Simulation summary

mBJ gives Rb2PtAs2 (Cmcm) a computed excess of the least direct gap over the band gap in mBJ of 0.07 eV.
mBJ predicts that AgIn$_5$Po$_8$ (P$\bar{4}$2m) has a computed excess of the least direct gap over the band gap in mBJ of 0.07 eV.
mBJ predicts that TlSrPbTaO6 (R3) has a computed excess of the least direct gap over the band gap in mBJ of 0.24 eV.
mBJ gives CsSbSe$_2$ (P2$_1$/c) a computed excess of the least direct gap over the band gap in mBJ of 0.22 eV.
mBJ gives nickel carbodiimide (P6$_3$/mmc) a computed excess of the least direct gap over the band gap in mBJ of 0.21 eV.
mBJ gives chalcopyrite-type CuN$_2$P a computed excess of the least direct gap over the band gap in mBJ of 0.21 eV.
mBJ gives BaBi$_2$Mg$_2$ (P$\bar{3}$m1) a computed excess of the least direct gap over the band gap in mBJ of 0.03 eV.
mBJ gives KSi3AsS5 (P1) a computed excess of the least direct gap over the band gap in mBJ of 0.04 eV.